We ran HSE06 on LaTl5Te4 (No. 12) and found that its lattice parameter a is 20.98 Å, its b-axis lattice constant is 4.690 Å, its unit-cell edge length c is 8.229 Å, its mass per unit volume is 7.149 g/cc, its mean NN distance is 3.234 Å and its angle β between the conventional lattice vectors a and c is 106.5 deg.
We ran r²SCAN on substitutional W on the vanadium site (W_{V}) in gamma-vanadium dihydride (1 in every 16 substituted) and found that its lattice parameter a is 4.202 Å, its average distance from the impurity site to the 8 nearest atoms is 1.864 Å and its volume change per atom is 1.074 %.
We ran HSE06 on Zr substituting for Nb in B-Nb2O5 (C2/c) (1 in 8) and found that its lattice parameter a is 12.86 Å, its b-axis lattice constant is 4.932 Å, its unit-cell edge length c is 5.623 Å, its average distance from the impurity site to the 6 nearest atoms is 2.096 Å and its volume change per atom is 2.754 %.
When Ba3MgAg2 (P4/mmm) is calculated with r²SCAN, the lattice parameter a is 4.127 Å and the unit-cell edge length c is 12.90 Å.
We ran PBEsol on substitutional Eu on the Sr site (Eu_{Sr}) in Ba2SrIn (No. 123) (1 in every 8 substituted) and found that its lattice parameter a is 4.244 Å, its unit-cell edge length c is 10.18 Å, its average distance from the impurity site to the 12 nearest atoms is 4.298 Å and its volume change per atom is -0.679 %.
We ran r²SCAN on magnesium germanium arsenide (MgGeAs2) (No. 122) and found that its lattice parameter a is 5.962 Å and its unit-cell edge length c is 11.10 Å.
When MgCu2Zn10 (No. 2) is calculated with r²SCAN, the lattice parameter a is 5.020 Å, the b-axis lattice constant is 6.531 Å and the unit-cell edge length c is 6.674 Å.
We ran r²SCAN+D3(BJ) on substitutional Mg on the In site (Mg_{In}) in Bi2Te3-type indium(III) telluride (1 in every 14 substituted) and found that its lattice parameter a is 4.274 Å, its unit-cell edge length c is 28.92 Å, its average distance from the impurity site to the 6 nearest atoms is 2.969 Å and its volume change per atom is -1.056 %.